Calculated properties

## CsNa4CuO2Se (P4/mmm)
MACE-MPA-0 (machine-learned potential) results
B$_0$: 34 GPa